First-principles data

carborundum (P3m1), Li_Si (site 5 of 5), site fraction 1/35
functional: HISS
calculated gap between filled and empty levels: 1.315 eV
net spin moment of the cell: 3 μB
largest spin moment on one atom: 0.419 μB

In5GaPSb5 (Cm), Cd_In (site 1 of 5), site fraction 1/15
functional: HSE06 hybrid DFT
calculated gap between filled and empty levels: 0.000 eV

titanium trisulphide (P21/m), Al_Ti, site fraction 1/8
functional: HSE06+D3(BJ)
calculated gap between filled and empty levels: 0.000 eV

pyrite-type palladium dinitride, Sb_Pd, site fraction 1/8
functional: r2SCAN+rVV10
calculated gap between filled and empty levels: 0.000 eV

SnGe2Si13 (P-42m), neutral Ge vacancy (site 2 of 2), 32-atom cell
functional: HSE06 hybrid DFT
calculated gap between filled and empty levels: 0.000 eV

zinc orthosilicate phase II, C_O, site fraction 1/16
functional: HSE06 hybrid DFT
calculated gap between filled and empty levels: 2.374 eV

InGa3Al4As8 (Cm), Ge substituting for As (site 5 of 8), 1 in 24
functional: DFT (PBEsol)
calculated gap between filled and empty levels: 0.000 eV

wurtzite indium monoarsenide
functional: rev-vdW-DF2
calculated gap between filled and empty levels: 0.000 eV

ordered W0.5Mo0.5Se1.5Te0.5 (P-6m2), neutral V_Se (site 1 of 3), cell size N_atoms = 48
functional: DFT-LDA
calculated gap between filled and empty levels: 0.084 eV

stannite Cu2HgGeS4 (I-42m), Te_S, site fraction 1/16
functional: SG4
calculated gap between filled and empty levels: 0.030 eV

In3Ga3As2Sb4 (Cm)
functional: DFT (PBEsol)
calculated gap between filled and empty levels: 0.000 eV

ordered Ga0.625Al0.375As0.875Sb0.125 (Pm), neutral V_As (site 4 of 7), cell size N_atoms = 32
functional: DFT-LDA
calculated gap between filled and empty levels: 0.000 eV

hafnium zirconium palladium silicide (Hf2ZrPd4Si4) (C2/m), neutral Pd_i, cell size N_atoms = 33
functional: HSE06 hybrid DFT
calculated gap between filled and empty levels: 0.000 eV

Bi2Te2S (P-1), neutral Te_Bi (6-fold site), cell size N_atoms = 30
functional: DFT (PBEsol)
calculated gap between filled and empty levels: 0.000 eV

ordered In0.5Ga0.5Se (P-6m2), neutral V_In (next to 1 In and 3 Se), cell size N_atoms = 48
functional: HSE06+D3(BJ)
calculated gap between filled and empty levels: 0.000 eV

indium gallium aluminum antimonide (In3GaAl2Sb6) (Pmm2), Ge_Sb (site 3 of 4), site fraction 1/24
functional: DFT-LDA
calculated gap between filled and empty levels: 0.000 eV

sodium hafnium vanadium fluoride (NaHf2VF11) (C2/m), Cl_F (site 1 of 5), site fraction 1/22
functional: HSE06 hybrid DFT
calculated gap between filled and empty levels: 3.721 eV
net spin moment of the cell: 6 μB
largest spin moment on one atom: 2.456 μB

P2Se (P21/m), Sb_Se, site fraction 1/8
functional: HISS
remark: doubtful: the moment doesn't fit the electron count, so bands are partly filled on this k-mesh
calculated gap between filled and empty levels: 0.000 eV
net spin moment of the cell: 0.750 μB
largest spin moment on one atom: 0.243 μB

Y-Rh-Zn compound YRhZn4 (F-43m), neutral V_Rh, cell size N_atoms = 24
functional: DFT-LDA
calculated gap between filled and empty levels: 0.000 eV

Ga6Ge5 (R-3c), neutral Ge-on-Ga antisite, 44-atom cell
functional: HSE06 hybrid DFT
calculated gap between filled and empty levels: 0.000 eV

strontium tin oxide (Imma), Mo_Sn, site fraction 1/8
functional: r2SCAN0
calculated gap between filled and empty levels: 3.100 eV
net spin moment of the cell: 2 μB

Ba-Sr-Au compound Ba4SrAu (P21/m), Ga_Au, site fraction 1/4
functional: r2SCAN meta-GGA
calculated gap between filled and empty levels: 0.000 eV

NbTe4 (C2/c)
functional: HSE06 hybrid DFT
calculated gap between filled and empty levels: 0.000 eV

rhombohedral tetraaluminium tricarbide, Te_Al (site 1 of 2), site fraction 1/16
functional: SG4
calculated gap between filled and empty levels: 0.000 eV